Calculated properties

Mg2CdZn3O6 (No. 146) by DFT-PBE -> atomic volume 13.0 A^3/atom
cubic perovskite strontium stannate by MACE-MPA-0+D3(BJ) (machine-learned potential) -> B_0 148 GPa
SnSSe (No. 12) by PET-OMAD-S+D3(BJ) (machine-learned potential) -> atomic volume 22.4 A^3/atom
NbWO4 (Cmmm), (100) surface, 14.1 Å film by DFT-r2SCAN -> work function 4.76 eV
rutile germanium dioxide (No. 136), neutral lithium interstitial (Li_i), 24-atom supercell, O-rich conditions by rSCAN (remark: doubtful: it includes the strain energy of another functional's geometry) -> E_form 0.86 eV
AsSbSe3 (No. 62), magnesium dopant on an antimony site (MgSb), 1 in every 8 substituted by rVV10 -> substitution energy -1.17 eV
PbCdTe2 (No. 166) by optB86b-vdW -> average DOS within approximately ±0.2 eV of the Fermi level 0.122 states/eV per atom
Sn3SiGe4 (No. 156), neutral germanium vacancy (VGe) (site 2 of 4), 32-atom simulation cell by DFT-PBE -> average outward relaxation of the first-neighbor shell around the defect -0.254 Å, largest displacement magnitude among host-lattice atoms 0.279 Å